Computed values

At the LAK on r2SCAN geometries level, a Zn atom (bonded to 3 O; 3.58 Å from the defect) at an O vacancy (charge 0; the missing O was bonded to 2 Ga and 1 Zn; nearest metals Ga at 1.5 Å, Ga at 1.7 Å, Zn at 2.0 Å, Zn at 3.5 Å and Ga at 3.6 Å) in amorphous phase of In-Ga-Zn-O with 1:1:2 cation stoichiometry (remark: such values missed their lab check; a learned potential made the glass) shows an electric quadrupole interaction constant C_Q(⁶⁷Zn) of 54.5 MHz.

According to LAK on r2SCAN geometries, a Zn atom (bonded to 4 O at 1.84 to 2.05 Å) in amorphous phase of In-Ga-Zn-O with 4:1:1 cation stoichiometry (defect-free, melt-quenched sample 6) (remark: such values missed their lab check; a learned potential made the glass) has an electric quadrupole interaction constant C_Q(⁶⁷Zn) of -28.6 MHz.

According to HSE06 on r2SCAN geometries, a Zn atom (bonded to 4 O; 3.07 Å from the defect) at interstitial H (charge -1; as a hydroxyl; nearest metals Ga at 2.4 Å, Zn at 2.5 Å, Zn at 3.1 Å, Ga at 3.1 Å and Zn at 3.2 Å) in amorphous Ga-Zn mixed oxide with a molar Ga-to-Zn ratio of 2:1 (remark: such values missed their lab check; a learned potential made the glass; it may ionize in a larger cell; metals trap two of the electrons; the sign means little, as η is near 1) has an electric quadrupole interaction constant C_Q(⁶⁷Zn) of 24.1 MHz.

According to HSE06 on r2SCAN geometries, a Zn atom (with a share of the trapped electrons; neighbours O at 2.01, 2.08 and 2.25 Å; nearest metal Zn at 2.52 Å; 2.78 Å from the defect) at interstitial H (charge -1; as a hydroxyl; nearest metals Zn at 2.5 Å, Zn at 2.5 Å, Zn at 2.8 Å, Zn at 2.9 Å and Ga at 3.0 Å) in amorphous Ga-Zn mixed oxide with a molar Ga-to-Zn ratio of 1:5 (remark: such values missed their lab check; a learned potential made the glass; metals trap two of the electrons, and in HSE06 such forms are almost never as stable as charge +1; includes a lasting rearrangement of the glass) has an electric quadrupole interaction constant C_Q(⁶⁷Zn) of -22.6 MHz and a quadrupolar asymmetry of 0.35.

At the LAK on r2SCAN geometries level, a Zn atom (neighbours O at 1.87, 1.95 and 2.16 Å; H at 1.60 Å; nearest metal Zn at 2.61 Å; 1.6 Å from the defect) at an O vacancy holding two H (charge 0; as two H on metals; the missing O was bonded to 1 In and 2 Zn; nearest metals Zn at 2.0 Å, In at 2.1 Å, Zn at 2.3 Å, In at 3.4 Å and In at 3.4 Å) in amorphous In-Zn mixed oxide with a molar In-to-Zn ratio of 2:1 (remark: such values missed their lab check; a learned potential made the glass) shows an electric quadrupole interaction constant C_Q(⁶⁷Zn) of -31.7 MHz and a quadrupolar asymmetry of 0.59.

At the LAK on r2SCAN geometries level, a Zn atom (bonded to 4 O at 1.94 to 2.11 Å) in amorphous Ga-Zn oxide (Ga:Zn = 1:2) (defect-free, quenched sample 7) (remark: such values missed their lab check; a learned potential made the glass) shows an electric quadrupole interaction constant C_Q(⁶⁷Zn) of 31.2 MHz.

At the HSE06 on r2SCAN geometries level, a Zn atom (bonded to 4 O; 3.00 Å from the defect) at an O vacancy (charge 0; the missing O was bonded to 3 Zn; nearest metals Zn at 1.6 Å, Zn at 1.7 Å, Zn at 2.1 Å, Zn at 3.0 Å and Zn at 3.0 Å) in amorphous phase of In-Ga-Zn-O with 1:1:4 cation stoichiometry (remark: such values missed their lab check; a learned potential made the glass) shows an electric quadrupole interaction constant C_Q(⁶⁷Zn) of 17.8 MHz.

At the r²SCAN level, a Zn atom (bonded to 4 O; 3.98 Å from the defect) at interstitial H (charge -1; as H on metal; nearest metals Zn at 1.7 Å, Zn at 1.8 Å, Zn at 2.4 Å, Zn at 3.0 Å and Zn at 3.3 Å) in amorphous In-Zn oxide (In:Zn = 1:3) (remark: such values missed their lab check; a learned potential made the glass; it may ionize in a larger cell; usually not the lowest form at this charge) shows an electric quadrupole interaction constant C_Q(⁶⁷Zn) of -24.9 MHz and a quadrupolar asymmetry of 0.67.

According to r²SCAN, a Zn atom (bonded to 4 O; 3.90 Å from the defect) at interstitial H (charge +1; as a hydroxyl; nearest metals Ga at 2.3 Å, Ga at 2.4 Å, Zn at 2.5 Å, Zn at 2.9 Å and Ga at 3.1 Å) in amorphous In-Ga-Zn oxide (In:Ga:Zn = 1:3:2) (remark: such values missed their lab check; a learned potential made the glass; includes a lasting rearrangement of the glass) has an electric quadrupole interaction constant C_Q(⁶⁷Zn) of -6.3 MHz and a quadrupolar asymmetry of 0.89.

At the HSE06 on r2SCAN geometries level, a Zn atom (bonded to 5 O; 3.78 Å from the defect) at two interstitial H from a split H2 (charge 0; as one H on metal and a hydroxyl; the metals nearest to either H are Zn at 1.7 Å, Zn at 2.0 Å, In at 2.5 Å, In at 2.6 Å and In at 2.6 Å) in amorphous phase of In-Ga-Zn-O with 5:1:3 cation stoichiometry (remark: such values missed their lab check; a learned potential made the glass) shows an electric quadrupole interaction constant C_Q(⁶⁷Zn) of 10.6 MHz.

According to HSE06 on r2SCAN geometries, a Zn atom (neighbours O at 1.92, 1.93, 2.05 and 2.12 Å; nearest metal Ga at 2.78 Å; 3.74 Å from the defect) at an O vacancy (charge +2; the missing O was bonded to 2 Ga and 2 Zn; nearest metals Ga at 1.9 Å, Zn at 2.4 Å, Ga at 2.4 Å, Zn at 2.5 Å and Zn at 3.6 Å) in amorphous phase of In-Ga-Zn-O with 2:1:3 cation stoichiometry (remark: such values missed their lab check; a learned potential made the glass; includes a lasting rearrangement of the glass) has an electric quadrupole interaction constant C_Q(⁶⁷Zn) of 27.2 MHz and a quadrupolar asymmetry of 0.44.

According to r²SCAN, a Zn atom (bonded to 5 O; 2.56 Å from the defect) at an O vacancy holding two H (charge +2; as one H on metal and a hydroxyl; the missing O was bonded to 3 Ga and 1 Zn; nearest metals Ga at 1.8 Å, Ga at 2.0 Å, Ga at 2.4 Å, Zn at 2.7 Å and Ga at 3.5 Å) in amorphous phase of In-Ga-Zn-O with 1:4:1 cation stoichiometry (remark: such values missed their lab check; a learned potential made the glass; the sign means little, as η is near 1) has an electric quadrupole interaction constant C_Q(⁶⁷Zn) of 19.9 MHz and a quadrupolar asymmetry of 0.99.

According to LAK on r2SCAN geometries, a Zn atom (bonded to 4 O; 3.55 Å from the defect) at an O vacancy (charge 0; the missing O was bonded to 3 In; nearest metals In at 1.8 Å, In at 1.9 Å, In at 2.2 Å, Zn at 3.4 Å and Zn at 3.5 Å) in amorphous In-Zn mixed oxide with a molar In-to-Zn ratio of 5:1 (remark: such values missed their lab check; a learned potential made the glass; it may ionize in a larger cell; includes a lasting rearrangement of the glass) has an electric quadrupole interaction constant C_Q(⁶⁷Zn) of 38.4 MHz.

At the r²SCAN level, a Zn atom (bonded to 4 O; 3.66 Å from the defect) at interstitial H (charge +1; as a hydroxyl; nearest metals In at 2.6 Å, Ga at 2.7 Å, In at 2.7 Å, In at 3.3 Å and In at 3.4 Å) in amorphous phase of In-Ga-Zn-O with 10:1:1 cation stoichiometry (remark: such values missed their lab check; a learned potential made the glass; includes a lasting rearrangement of the glass) shows an electric quadrupole interaction constant C_Q(⁶⁷Zn) of 18.8 MHz and a quadrupolar asymmetry of 0.06.

At the HSE06 on r2SCAN geometries level, a Zn atom (bonded to 4 O; to 5 O without the defect; 3.94 Å from the defect) at an O vacancy with one H 2.2 Å away (charge -1; as H on metal; the missing O was bonded to 2 Ga and 1 Zn; the metals nearest to the vacant site are Ga at 1.4 Å, Ga at 1.6 Å, Zn at 2.4 Å, Ga at 2.7 Å and Zn at 3.1 Å) in amorphous Ga-Zn mixed oxide with a molar Ga-to-Zn ratio of 5:1 (remark: such values missed their lab check; a learned potential made the glass; metals trap two of the electrons) shows an electric quadrupole interaction constant C_Q(⁶⁷Zn) of -28.5 MHz.

According to r²SCAN, a Zn atom (bonded to 4 O; 2.37 Å from the defect) at interstitial H (charge +1; as a hydroxyl; nearest metals Zn at 2.4 Å, Zn at 2.4 Å, Zn at 2.6 Å, Zn at 2.6 Å and In at 2.7 Å) in amorphous In-Zn mixed oxide with a molar In-to-Zn ratio of 1:5 (remark: such values missed their lab check; a learned potential made the glass) has an electric quadrupole interaction constant C_Q(⁶⁷Zn) of 24.2 MHz and a quadrupolar asymmetry of 0.53.

At the r²SCAN level, a Zn atom (bonded to 4 O; 2.38 Å from the defect) at two interstitial H from a split H2 (charge 0; as one H on metal and a hydroxyl; the metals nearest to either H are In at 1.9 Å, Zn at 2.4 Å, Zn at 2.4 Å, Zn at 2.5 Å and Zn at 2.5 Å) in amorphous phase of In-Ga-Zn-O with 2:1:2 cation stoichiometry (remark: such values missed their lab check; a learned potential made the glass) shows an electric quadrupole interaction constant C_Q(⁶⁷Zn) of 30.5 MHz and a quadrupolar asymmetry of 0.43.

According to HSE06 on r2SCAN geometries, a Zn atom (with a share of the trapped electrons; neighbours O at 1.95, 1.98 and 2.08 Å; nearest metal Ga at 2.37 Å; 4.7 Å from the defect) at an O vacancy holding one H (charge -1; as H on metal; the missing O was bonded to 1 Ga and 2 Zn; nearest metals Zn at 1.5 Å, Zn at 2.1 Å, Ga at 2.7 Å, Ga at 2.9 Å and Ga at 3.4 Å) in amorphous Ga-Zn mixed oxide with a molar Ga-to-Zn ratio of 1:1 (remark: such values missed their lab check; a learned potential made the glass; metals trap two of the electrons) has an electric quadrupole interaction constant C_Q(⁶⁷Zn) of 17.6 MHz and a quadrupolar asymmetry of 0.87.

At the LAK on r2SCAN geometries level, a Zn atom (bonded to 4 O; 3.61 Å from the defect) at an O vacancy holding two H (charge +2; as one H on metal and a hydroxyl; the missing O was bonded to 1 In and 3 Zn; nearest metals Zn at 1.9 Å, Zn at 2.0 Å, In at 2.2 Å, Zn at 2.2 Å and Zn at 2.8 Å) in amorphous In-Zn oxide (In:Zn = 1:2) (remark: such values missed their lab check; a learned potential made the glass) shows an electric quadrupole interaction constant C_Q(⁶⁷Zn) of 37.1 MHz.

At the HSE06 on r2SCAN geometries level, a Zn atom (bonded to 5 O; 3.35 Å from the defect) at an O vacancy with one H 6.0 Å away (charge -1; as H on metal; the missing O was bonded to 1 In and 2 Ga; the metals nearest to the vacant site are In at 2.0 Å, Zn at 2.3 Å, Ga at 2.5 Å, Ga at 3.0 Å and In at 3.1 Å) in amorphous phase of In-Ga-Zn-O with 2:3:1 cation stoichiometry (remark: such values missed their lab check; a learned potential made the glass; it may ionize in a larger cell; metals trap two of the electrons, and in HSE06 such forms are almost never as stable as charge +1) shows an electric quadrupole interaction constant C_Q(⁶⁷Zn) of -10.8 MHz.

At the HSE06 on r2SCAN geometries level, a Zn atom (bonded to 4 O; 2.31 Å from the defect) at interstitial H (charge +1; as a hydroxyl; nearest metals Zn at 2.3 Å, In at 2.4 Å, Ga at 2.6 Å, In at 2.6 Å and Ga at 2.8 Å) in amorphous In-Ga-Zn oxide (In:Ga:Zn = 1:2:1) (remark: such values missed their lab check; a learned potential made the glass) shows an electric quadrupole interaction constant C_Q(⁶⁷Zn) of 27.3 MHz.

According to r²SCAN, a Zn atom (bonded to 4 O; to 5 O without the defect; 3.47 Å from the defect) at an O vacancy holding one H (charge -1; as H on metal; the missing O was bonded to 1 In and 2 Ga; nearest metals Ga at 1.8 Å, In at 2.4 Å, Ga at 2.8 Å, In at 3.4 Å and Ga at 3.5 Å) in amorphous In-Ga-Zn oxide (In:Ga:Zn = 3:2:1) (remark: such values missed their lab check; a learned potential made the glass; it may ionize in a larger cell; metals trap two of the electrons, and in HSE06 such forms are almost never as stable as charge +1) has an electric quadrupole interaction constant C_Q(⁶⁷Zn) of -26.5 MHz and a quadrupolar asymmetry of 0.77.